Calculated properties

r²SCAN+rVV10 gives a neutral rhodium-site vacancy (VRh) (next to 2 Co and 10 Rh) in Co2Rh7 in P-31m (in the rhodium-rich limit, using a cell of 27 atoms) (remark: not the ground state; doubtful: it includes the strain energy of another functional's geometry) a formation enthalpy of 2.1 eV.
r²SCAN+rVV10 predicts that a neutral aluminum-site vacancy (VAl) in AlGa5N6 in Pmm2 (vs. pure elements, 48 atoms/cell) has a formation enthalpy of 9.5 eV.
HSE06 predicts that FePt2 (1 1 0) in I4/mmm (film 9.6 angstroms in thickness) has a workfunction of 5.0 eV.
PBEsol predicts that Cu2Ta (11-20) in P6/mmm (film 8.4 angstroms in thickness) has a workfunction of 5.1 eV.